Simulation summary

compound  system  theory  remark  ΔE$_{seg}$ (reference: same defect in bulk Al$_{3}$Sc, negative = segregation favored) [eV]
diffusion of the interstitial N along the coincidence interface of Al3Sc(111) with N-terminated WC-type TaN(0001)  1:4 heterointerface supercell, azimuthal angle 0°, misfit strain of -1.6% and -1.6% accommodated in TaN  DFT (r2SCAN)  this method missed its lab check; an idealized interface  -0.34
diffusion of the pair of substitutional Ti and a vacancy on Al sites along the Σ5 (210)[001] symmetric tilt grain boundary in L12 Al3Sc  -  RPBE  not checked against measurements; not relaxed in its magnetic state  -1.09
diffusion of the interstitial N along the coincidence interface of Al3Sc(111) with N-terminated TiN(111)  1:4 heterointerface supercell, azimuthal angle 0°, misfit strain of -3.4% and -3.4% accommodated in TiN  DFT (r2SCAN)  this method missed its lab check; an idealized interface  -0.22